DFT results

* amorphous Si3N4 with 4.3 NH2 and 4.3 NH per nm², reaction NH2* + APTES → C9H22NO3Si* + NH3 (APTES = (3-aminopropyl)triethoxysilane), 1.16 nm² cell, gas at 10 Pa: transition-state theory on r2SCAN+rVV10 (remark: this method missed its lab check on sticking probabilities; a higher saddle may lie on the way; crowded by its periodic images; its edge-sharing tetrahedra may be unusually reactive; one patch of a glass that a learned potential made; the slab has a lower form) log10 of the net rate per site in s⁻¹ at 150 °C, ignoring competing reactions -9.0, log10 of the net rate per site in s⁻¹ at 250 °C, ignoring competing reactions -8.0, log10 of the net rate per site in s⁻¹ at 350 °C, ignoring competing reactions -7.4, log10 of the net rate per site in s⁻¹ at 450 °C, ignoring competing reactions -6.9
* amorphous SiO2 with 4.1 OH per nm², reaction O-[C3H9Si]* + Co(iPr-amd)2 → O-Co(iPr-amd)* + [C3H9Si]iPr-amd (Co(iPr-amd)2 = bis(N,N'-diisopropylacetamidinato)cobalt) at a full inhibitor layer of (dimethylamino)trimethylsilane (bound by SiMe3(NMe2) + H* → SiC3H9* + C2H7N; 2.8 per nm²), 1.45 nm² cell, gas at 10 Pa: transition-state theory on ωB97M-V//r2SCAN+rVV10 (remark: not checked against measurements; a higher saddle may lie on the way; from a constrained structure, not a true saddle; its electronic state is in doubt; one patch of a glass that a learned potential made; the slab has a lower form; with estimated vibrations) log10 of the net rate per site in s⁻¹ at 150 °C, ignoring competing reactions -27.6, log10 of the net rate per site in s⁻¹ at 250 °C, ignoring competing reactions -23.8, log10 of the net rate per site in s⁻¹ at 350 °C, ignoring competing reactions -21.3
* amorphous MoO<sub>3</sub> surface bearing 4.1 OH groups per square nanometer, a model of the native oxide on Mo metal, reaction BuPO3H2* → BuPO3H2 at a full inhibitor layer of butylphosphonic acid (bound by BuPO3H2 + OH* → PC4H10O3* + H2O; 3.4 per nm²), surface cell area 1.46 nm²: transition-state theory on HSE06-D3(BJ)//r2SCAN+rVV10 (remark: r2SCAN+rVV10 missed its lab check on layers' densities and losses; from a constrained structure, not a true saddle; one patch of a glass that a learned potential made; with estimated vibrations) log10 of the net rate per site in s⁻¹ at 150 °C, ignoring competing reactions -4.1, log10 of the net rate per site in s⁻¹ at 250 °C, ignoring competing reactions 0.7, log10 of the net rate per site in s⁻¹ at 350 °C, ignoring competing reactions 3.7, log10 of the net rate per site in s⁻¹ at 450 °C, ignoring competing reactions 5.3
* bare W(110), reaction MoO2(acac)2 → MoO(acac)2* + O* (MoO2(acac)2 = bis(acetylacetonato)dioxomolybdenum) at a full inhibitor layer of butanethiol (bound by BuSH → C4H9S* + ½ H2; 6.1 per nm²), 1.48 nm² cell, gas at 10 Pa: transition-state theory on optB88-vdW//r2SCAN+rVV10 (remark: not checked against measurements; from a constrained structure, not a true saddle; the final products' energy is unknown; with estimated vibrations) log10 of the net rate per site in s⁻¹ at 150 °C, ignoring competing reactions -64.9, log10 of the net rate per site in s⁻¹ at 250 °C, ignoring competing reactions -53.6, log10 of the net rate per site in s⁻¹ at 350 °C, ignoring competing reactions -45.8
* clean (001) surface of C54-TiSi<sub>2</sub>, reaction Hf(NMe2)4 → C8H23HfN4* + H* (by C-H scission; Hf(NMe2)4 = tetrakis(dimethylamido)hafnium) at a full inhibitor layer of 3-hexyne (bound by hexyne → C6H9* + H*; 2.6 per nm²), 1.57 nm² supercell, gas pressure 10 Pa: transition-state theory on rev-vdW-DF2//r2SCAN+rVV10 (remark: not checked against measurements; a product has no bond to the surface, and might desorb; assumes that the H is carried off; the slab has a lower form; with estimated vibrations) log10 of the net rate per site in s⁻¹ at 150 °C, ignoring competing reactions -19.1, log10 of the net rate per site in s⁻¹ at 250 °C, ignoring competing reactions -16.9, log10 of the net rate per site in s⁻¹ at 350 °C, ignoring competing reactions -15.3
* (110)-oriented Mo with a (2×1) superstructure of O in threefold hollows (one O per two surface Mo atoms), reaction MoO2Cl2 → MoO2Cl* + Cl* at a full inhibitor layer of aniline (bound by aniline → C6H6N* + ½ H2; 3.9 per nm²), less one molecule per cell,, 1.82 nm² supercell, gas pressure 10 Pa: transition-state theory on rev-vdW-DF2//r2SCAN+rVV10 (remark: not checked against measurements; a higher saddle may lie on the way; the inhibitors move aside, over an unknown barrier; the product can fall back, so it assumes a further step that takes 1 s; with estimated vibrations) log10 of the net rate per site in s⁻¹ at 250 °C, ignoring competing reactions -5.5, log10 of the net rate per site in s⁻¹ at 400 °C, ignoring competing reactions -6.6, log10 of the net rate per site in s⁻¹ at 550 °C, ignoring competing reactions -8.1
* bare NiAl(110), reaction Ru(tmm)(CO)3 → Ru(CO)3* + tmm* (Ru(tmm)(CO)3 = tricarbonyl(trimethylenemethane)ruthenium), 0.92 nm² cell, gas at 10 Pa: transition-state theory on r2SCAN+rVV10 (remark: this method missed its lab check on sticking probabilities; a higher saddle may lie on the way; the adsorbed molecule has a nearly broken bond; the product can fall back, so it assumes a further step that takes 1 s; the saddle covers only part of the step; the saddle may be that of another motion) log10 of the net rate per site in s⁻¹ at 150 °C, ignoring competing reactions 3.9, log10 of the net rate per site in s⁻¹ at 250 °C, ignoring competing reactions 3.7, log10 of the net rate per site in s⁻¹ at 350 °C, ignoring competing reactions 2.3, log10 of the net rate per site in s⁻¹ at 450 °C, ignoring competing reactions 0.3
* non-crystalline Al<sub>2</sub>O<sub>3</sub> with 7.2 surface OH groups per square nanometer, reaction O-H* + MoF6 → O-MoF5* + HF at a full inhibitor layer of acetic acid (bound by AcOH + OH* → C2H3O2* + H2O; 5.4 per nm²), 1.11 nm² supercell, gas pressure 10 Pa: transition-state theory on optB88-vdW//r2SCAN+rVV10 (remark: not checked against measurements; from a constrained structure, not a true saddle; its electronic state is in doubt; one patch of a glass that a learned potential made; the constraint may raise the top; the inhibitors move aside, over an unknown barrier; the reference layer relaxed to a lower form; the slab has a lower form; the true top may be higher; with estimated vibrations) log10 of the net rate per site in s⁻¹ at 250 °C, ignoring competing reactions -23.4, log10 of the net rate per site in s⁻¹ at 400 °C, ignoring competing reactions -18.4, log10 of the net rate per site in s⁻¹ at 550 °C, ignoring competing reactions -15.1
* Pt (111), bare, reaction C6H17N2Si* + H2O → SiMe2(NMe2)2 + OH* at a full inhibitor layer of bis(dimethylamino)dimethylsilane (bound by SiMe2(NMe2)2 → SiC6H17N2* + ½ H2; 1.2 per nm²), 1.67 nm² supercell, gas pressure 10 Pa: transition-state theory on optB88-vdW//r2SCAN+rVV10 (remark: r2SCAN+rVV10 missed its lab check on layers' densities and losses; the loss may only thin the layer) log10 of the net rate per site in s⁻¹ at 150 °C, ignoring competing reactions -13.2, log10 of the net rate per site in s⁻¹ at 250 °C, ignoring competing reactions -10.5, log10 of the net rate per site in s⁻¹ at 350 °C, ignoring competing reactions -8.5, log10 of the net rate per site in s⁻¹ at 450 °C, ignoring competing reactions -7.1
* bare TiN(100) surface, reaction RuO4 → RuO4* (between the inhibitors) at a full inhibitor layer of 1-hexyne (bound by BuCCH → C6H9* + ½ H2; 5.6 per nm²), 1.78 nm² supercell, gas pressure 10 Pa: transition-state theory on r2SCAN+rVV10 (remark: not checked against measurements; from a constrained structure, not a true saddle; its electronic state is in doubt; other bonds change too; the adsorbed precursor is ionized, so this holds only at about one per cell; the inhibitors move aside, over an unknown barrier; the top may be a constrained point on the way into the layer; with estimated vibrations) log10 of the net rate per site in s⁻¹ at 150 °C, ignoring competing reactions 4.3, log10 of the net rate per site in s⁻¹ at 250 °C, ignoring competing reactions 4.2, log10 of the net rate per site in s⁻¹ at 350 °C, ignoring competing reactions 4.2
* non-crystalline HfO<sub>2</sub> with 6.7 surface OH groups per square nanometer, reaction O-[C2H6ClSi]* + HfCl4 → O-HfCl3* + [C2H6ClSi]Cl at a full inhibitor layer of dichlorodimethylsilane (bound by SiMe2Cl2 + H* → SiC2H6Cl* + HCl; 3.3 per nm²), less one molecule per cell,, 1.19 nm² supercell, gas pressure 10 Pa: transition-state theory on HSE06-D3(BJ)//r2SCAN+rVV10 (remark: not checked against measurements; an unconfirmed saddle; one patch of a glass that a learned potential made; other bonds change too; with estimated vibrations) log10 of the net rate per site in s⁻¹ at 150 °C, ignoring competing reactions -9.9, log10 of the net rate per site in s⁻¹ at 250 °C, ignoring competing reactions -6.8, log10 of the net rate per site in s⁻¹ at 350 °C, ignoring competing reactions -5.8
* bare Ru(0001), reaction Ru(tmm)(CO)3 → C7H5O3Ru* + H* (by C-H scission; Ru(tmm)(CO)3 = tricarbonyl(trimethylenemethane)ruthenium) at a full inhibitor layer of (tert-butyl)(dimethylamino)dimethylsilane (bound by SiMe2(tBu)(NMe2) → SiC8H20N* + ½ H2; 1.9 per nm²), 1.57 nm² cell, gas at 10 Pa: transition-state theory on optB88-vdW//r2SCAN+rVV10 (remark: not checked against measurements; an unconfirmed saddle; assumes that the H is carried off; the inhibitors move aside, over an unknown barrier; with estimated vibrations) log10 of the net rate per site in s⁻¹ at 150 °C, ignoring competing reactions -12.5, log10 of the net rate per site in s⁻¹ at 250 °C, ignoring competing reactions -10.4, log10 of the net rate per site in s⁻¹ at 350 °C, ignoring competing reactions -8.9